Simulation summary

Compound & Space group & Case & Functional & Remark & Result \\
\hline
the reaction 5 W(s) + W(CH3)6(g) → 6 WC(s) + 9 H2(g) & - & - & r2SCAN+rVV10//rev-vdW-DF2 & this method missed its lab check, putting depositions too far uphill & reaction energy (electronic) -2.99 eV; ΔG$_{rxn}$ (200 °C, each gas at 1 bar) -8.71 eV; ΔG$_{rxn}$ (300 °C, each gas at 1 bar) -9.55 eV; ΔG$_{rxn}$ (400 °C, each gas at 1 bar) -10.39 eV \\
cyclo[CH(O)CHCHCH$_{2}$CHCH]_ad + O_ad → cyclo[CH(O)CHCHCHCHCH]_ad + OH_ad on the (100) surface of Ir & - & - & r2SCAN+rVV10//rev-vdW-DF2 & the same calculation in rev-vdW-DF2 missed its lab check & activation barrier from reactants adsorbed at infinite separation 1.03 eV \\
bare C54-TiSi2(001) & - & C atom (in CH3O; bonded to 3 H and O) of reacted SiMe3(OMe) (split into C3H9Si (on Si and Ti) and CH3O (on Ti)), coverage 0.64 per nm² & r2SCAN+rVV10 & the thin slab distorts; the surface is metastable, as it has a lower form; other products may be lower & d(C–H) 1.10 Å; d(C–O) 1.39 Å; vertical distance above the highest heavy atom of the adsorbate-free surface 3.1 Å \\
ditantalum nitride & P$\bar{3}$1m, trigonal & C bound to the N vacancy, energetically most favorable N site, C adjacent to 6 Ta & r2SCAN+rVV10 on rescaled r2SCAN geometries & not checked against measurements; the lowest interstitial has a host atom off its site, which may take a high barrier to reach; in the undisturbed crystal it would dissolve less, bind to vacancies more strongly and perhaps move faster & ZPE-uncorrected E$_{bind}$(C_i–vacancy) with attraction taken as positive 2.25 eV; C–vacancy binding energy (relative to interstitial C, positive for attraction, with r2SCAN ZPE correction) 2.25 eV \\
gallium zinc oxide (amorphous, 2 Ga per 1 Zn) & - & O atom (bonded to 2 Ga and 1 Zn; 2.83 Å from the defect) at interstitial H (charge -1; as H on metal; nearest metals Ga at 1.7 Å, Ga at 1.8 Å, Zn at 2.7 Å, Zn at 3.0 Å and Ga at 3.1 Å) & LAK on r2SCAN geometries & such values missed their lab check; a learned potential made the glass; usually not the lowest form at this charge & ¹⁷O QCC (C_Q) 5.04 MHz \\
rutile GeO$_{2}$:Nb (P42/mnm) with Nb_Ge on 4.17% of Ge sites, 1.5×10²¹ cm⁻³ & - & periodic neutral impurities, r2SCAN lattice of the undoped host, spin-orbit coupling neglected & LAK on r2SCAN geometries & not checked against measurements; one dopant per cell can't show mixed charge states & host-band free-carrier count per dopant 0.00 \\
rutile GeO$_{2}$:Ti (P42/mnm) with Ti_Ge on 4.17% of Ge sites, 1.5×10²¹ cm⁻³ & - & periodic neutral impurities, r2SCAN lattice of the undoped host, spin-orbit coupling neglected & HSE06 on r2SCAN geometries & not checked against measurements & lowest Ti d-level centroid in the CB, E − E$_{VBM}$ 4.11 eV; low-energy edge of the lowest titanium d level in the conduction band above the valence-band edge 4.10 eV; maximum energy of the lowest Ti d-derived band within the conduction band above E$_{VBM}$ 4.11 eV; filling fraction of the lowest-lying Ti d state in the conduction band 0.0 %; localization on Ti of the lowest Ti d level in the CB 84 % \\
w-aluminum nitride & - & complex of substitutional Si on the Al site and substitutional Hf on the Al site (Si$_\text{Al}$–Hf$_\text{Al}$), charge -1, spin 1/2, about Cs symmetry, nucleus: Al with 4 N at 1.86 to 1.89 Å, 3.36 Å from the atom with the most spin, mean of 2 alike & DFT-HSE06 & the isotropic part lacks core polarization & isotropic ²⁷Al HFCC 25.1 MHz; b(²⁷Al) = (A$_{∥}$ − A$_{iso}$)/2 1.42 MHz \\
(0001)-oriented β-Si$_{3}$N$_{4}$ covered by NH$_{2}$ and NH species at respective areal densities of 6.0 and 6.0 per nm² & - & etch step (*N)2SiF2 + PF3(g) → (*N)SiF3 + *N(PF2) (PF3 breaking the Si-N back bond; once the site has reacted with 1 HF; the site also has a dative bond to *NH2), computational cell spanning 1.50 nm² in the surface plane & HSE06-D3(BJ)//r2SCAN+rVV10 & r2SCAN+rVV10 missed its lab check on barriers; other bonds change too & activation barrier relative to the adsorbed reactants 2.34 eV; transition state energy E$_{TS}$ referenced to the free reactants 1.94 eV; ΔE‡_rev (from an intermediate) 1.48 eV \\
amorphous SiO$_{2}$ network averaging 1/6 OH group per Si atom (model stoichiometry Si$_{36}$O$_{75}$H$_{6}$) & - & one NO molecule, at one cell's bottleneck, in a ring of 7 Si and 7 O atoms, centred 2.02 Å from the nearest atom of the undisturbed glass, closest contact O to H 2.38 Å & r2SCAN+rVV10 & the glass is a bond-switching model; the search can miss sites where the gas takes an electron or reacts; the top is approximate, as no saddle converged & diffusion jump length λ 4.8 Å; max net atomic shift over the hop (glass atoms only) 1.3 Å; single-jump E$_{a}$ from the less stable side (coarser settings) 0.30 eV; E$_{m}$ of that single hop from its lower-energy site (coarser settings) 1.02 eV \\
aqueous H$_{2}$O$_{2}$ + Hf(OH)$_{3}$(NHHf(OH)$_{3}$) reaction that gives Hf(OH)$_{3}$(OOH) + Hf(OH)$_{3}$(NH$_{2}$) & - & in pure water, 1 M undissociated molecules, continuum solvation only & ωB97M-V/SMD//B3LYP-D4 & checked against only a few measurements & ΔG$_{rxn}$ at 25 °C -66.5 kJ/mol; Δ$_{r}$E (electronic) -53.6 kJ/mol \\
OH-terminated α-cristobalite SiO$_{2}$(101) with 4.9 single Si-OH groups per nm² & - & band of the C-C stretch of CH bonded to two C and Hf (mixed with the bend of CH bonded to two C and Hf; C-C stretch of CH3 bonded to C; the 3rd highest in wavenumber of 3 such; 2 modes per cell) at the reacting site after the step O-H* + Hf(MeCp)2Me(OMe) → O-Hf(MeCp)2Me* + MeOH, cell covering 1.6 square nanometres & r2SCAN+rVV10 & such values missed their lab check in r2SCAN+rVV10; the product may have lower forms & ω$_{harm}$ (intensity-weighted mean) 1270 cm⁻¹; harmonic freq. (deuterated, H → D) 1222 cm⁻¹ \\
bare, distorted (100) surface of cubic TaN & - & Ru atom (bonded to 7 C, and to Ta of the surface) of intact adsorbed Ru(EtCp)2, θ = 0.65 nm⁻² & r2SCAN on r2SCAN+rVV10 geometries & the thin slab distorts; the surface is metastable, as it has a lower form; a lower magnetic state wasn't used; partly dissociated, with a bond stretched by over 18%; a bond of the surface opens & Bader charge on Ru in the ground state 0.06 e; Bader charge of Ru with the core hole (hole charge included) -0.18 e; ΔN$_{Bader}$ of the adsorbate (core-hole state minus ground state, overestimates charge transfer) 0.99 \\
hydroxylated m-ZrO$_{2}$($\bar{1}$11) at a bridging OH coverage of 4.5 nm⁻² & - & Ti atom (bonded to 4 Cl, and to 2 O of the surface) of intact adsorbed TiCl4, θ = 0.75 nm⁻² & r2SCAN ΔSCF on r2SCAN+rVV10 geometries & its lab check passed, but had no case like this; its calibration, in a metal, may not carry over; a bond of the surface opens; less sure, as electrons probably drifted into a level that the hole pulls down; less sure for a transition metal in a compound & BE(Ti 2p3/2) relative to E$_{vac}$ of the surface prior to adsorption (single-line experimental calibration) 462.75 eV \\
antipolar orthorhombic Pbca HfO$_{2}$ with a gadolinium cation fraction of 6.25% and a compensating oxygen-vacancy concentration of 1.56% of O sites & - & Hf$_{30}$Gd$_{2}$O$_{63}$ SQS supercell, one configuration, matched to the polar phase's (111) plane at -2% biaxial strain, own lowest-energy orientation & DFT-r2SCAN & not checked against measurements & energy difference from the polar Pca2_1 film, E − E$_{film}$(Pca2_1) -13.7 meV per formula unit \\
ordered Mg$_{0.125}$Zn$_{0.875}$Se & F$\bar{4}$3m, cubic & substitutional Na on the Zn site (Na$_\text{Zn}$), ordered alloy, 24g site, CN = 4 (Se), mean bond 2.46 Å & r2SCAN with HSE06 band edges & such peaks were too low in GaN; this method missed its lab check on levels & peak photon energy emitted if electron capture by the 0 charge state is radiative 1.55 eV \\